DFT results

[Sn(NH$_3$)(OH)(H$_2$O)$_3$]+ in aqueous media, roughly square pyramidal, singlet by B3LYP-D4/C-PCM with no outer waters → Sn–N(ammine) bond distance 2.374 Å, Sn–O distance to the hydroxido ligand 2.081 Å, minimum Sn–O(H2O) bond distance 2.528 Å, largest Sn–O$_w$ bond distance 2.899 Å
amorphous mixed oxide of indium, gallium and zinc in the atomic proportions 10:1:1, Ga atom (bonded to 4 O; 3.67 Å from the defect) at an O vacancy holding one H (charge +1; as H on metal; the missing O was bonded to 3 In; nearest metals In at 1.8 Å, In at 2.2 Å, In at 2.3 Å, In at 3.2 Å and In at 3.6 Å) by r2SCAN (remark: not checked against measurements; a learned potential made the glass; without the cell's charged background, about 0.2 eV higher per unit of positive charge; with the core hole its sign may differ) → initial-state chemical shift of the Ga 1s binding energy from its mean in the defect-free film 0.39 eV, initial-state Ga 1s core-level binding energy shift relative to the same atom in the defect-free structure 0.08 eV
Si dangling bond bonded to two C atoms and one N atom near the interface between nitrided SiO$_2$ and 4H-SiC(11$\bar{2}$0), 0.6 Å into the 4H-SiC from interface 2, total charge 0, reaction: Si• + HF → Si-F + H by HSE06 (remark: one path at one site in one model; not checked against measurements) → initial-state energy, E$_{IS}$, with the lone neutral dangling bond and HF in the gas phase as the energy zero 0.48 eV, apparent activation energy relative to the separated neutral dangling bond and gas-phase HF 1.26 eV, formation energy of the final state from the neutral dangling bond and gas-phase HF -0.40 eV, reaction energy from isolated reactants to isolated products -0.52 eV
CoSi (P2$_1$3), free-standing [111] NW (diameter 0.42 nm), 10-atom Co$_5$Si$_5$ repeat unit, axial transport at 300 K by r2SCAN (remark: not checked against measurements; partly reconstructed from the ideal cut; a lower magnetic state may have been missed; magnetic here, unlike the bulk, perhaps spuriously) → G$_{ball}$ 0.745 G₀, G$_{ballistic}$/A 0.416 ×10¹⁵ S/m², ballistic conductance per unit area relative to bulk 6.18, conductivity relative to bulk at the same constant relaxation time 9.96, majority-spin ballistic conductance fraction G$_{maj}$/(G$_{maj}$ + G$_{min}$) 100 %
SiHI$_3$ adsorbed on the (131) surface of C54-phase TiSi$_2$ with mixed Si/Ti termination (lattice parameters a < b < c) by r2SCAN+rVV10//rev-vdW-DF2 (remark: the same calculation in rev-vdW-DF2 missed its lab check on binding energies; an adsorbate has partly split; some starts fell apart, so it may be short-lived) → harmonic-oscillator adsorption free energy at 10 Pa, 200 °C -1.21 eV, harmonic-oscillator adsorption free energy at 10 Pa, 300 °C -0.96 eV, harmonic-oscillator adsorption free energy at 10 Pa, 400 °C -0.70 eV
LiC6 (P6/mmm), (10-11) top surface, current in that plane and perpendicular to [-12-10], single crystal with fully diffuse surfaces by r2SCAN + a Boltzmann size-effect model (remark: not checked against measurements; its bulk resistivity comes from a calculation that missed its lab check) → resistivity at 295 K for a film thickness of 5 nm 32.5 μΩ cm, resistivity at 295 K for a film thickness of 10 nm 21.4 μΩ cm, resistivity at 295 K for a film thickness of 20 nm 15.1 μΩ cm
amorphous In-Zn-O with In:Zn = 2:1, O atom (bonded to 1 In and 3 Zn; 3.22 Å from the defect) at an O vacancy (charge +2; the missing O was bonded to 3 In and 1 Zn; nearest metals In at 2.1 Å, In at 2.2 Å, Zn at 2.3 Å, In at 2.7 Å and Zn at 3.2 Å) by r2SCAN (remark: not checked against measurements; a learned potential made the glass; includes a lasting rearrangement of the glass; without the cell's charged background, about 0.2 eV higher per unit of positive charge; with the core hole its sign may differ) → initial-state chemical shift of the O 1s binding energy from its mean in the defect-free film 0.25 eV, initial-state O 1s core-level binding energy shift relative to the same atom in the defect-free structure 0.18 eV
non-crystalline InGaZnO$_4$, O atom (bonded to 1 In, 1 Ga and 2 Zn at 1.87 to 2.27 Å), pristine, quenched model 7 by HSE06 on r2SCAN geometries (remark: such values missed their lab check; a learned potential made the glass) → ¹⁷O C_Q 3.32 MHz
RuAl(110) (clean surface), F atom (in F3S; bonded to S; one of 3 alike) of reacted SF6 (split into F3S (on Ru), 2 × F (on Al and Ru) and F (on Al)), θ = 1.00 nm⁻² by r2SCAN+rVV10 (remark: other products may be lower) → F-S bond distance 1.59 Å, perpendicular height above the outermost heavy atom of the adsorbate-free substrate 3.2 Å
zinc-blende Si$_{0.5}$Ge$_{0.5}$, germanium vacancy (VGe), an ordered alloy, charge -3, spin 1/2, about C2v symmetry, nucleus: Si with 3 Ge at 2.47 to 2.56 Å and 1 Si at 2.73 Å, with the most spin, mean of 2 alike by DD-PBE0 on HSE06 geometries (remark: a lower, rearranged state exists; the state is in doubt; the isotropic part lacks core polarization) → ²⁹Si a$_{iso}$ -474 MHz, ²⁹Si anisotropic hyperfine parameter b (with A∥ = a + 2b) -10.3 MHz
H-terminated Si(100)-(2×1), one H per dimer atom, etch step (*Si)2(*SiH)SiF + H2O2(g) → (*Si)2SiF(OH) + *SiH(OH) (H2O2 breaking the Si-Si dimer bond), 1.18 nm² surface cell by RPBE//r2SCAN+rVV10 (remark: r2SCAN+rVV10 missed its lab check on barriers; a higher saddle may lie on the way; a lower path may exist; a structure isn't fully relaxed; other bonds change too) → E$_{TS}$ − E$_{intermediate}$ 2.14 eV, E$_{TS}$ − E$_{separated}$ reactants 1.30 eV, energy barrier of the back reaction from an intermediate 6.11 eV
wurtzite AlN alloyed with Mg and Si at 8.33% and 8.33% of the cation sites, respectively, single-domain (0001) epitaxial film, +3% biaxial strain, alloy modeled by one Al$_{40}$Mg$_4$Si$_4$N$_{48}$ SQS by r2SCAN (remark: the same calculation in r2SCAN+rVV10 missed its lab check) → piezoelectric charge constant d$_{33}$,f of a clamped film, perpendicular to the film plane 7.54 pm/V